Simulation summary

1. L12 LaSn3 (Pm-3m): PBEsol+U density of states within about 0.2 eV of the Fermi level 0.653 states/eV per atom, mean Fermi velocity 6.268 10⁵ m/s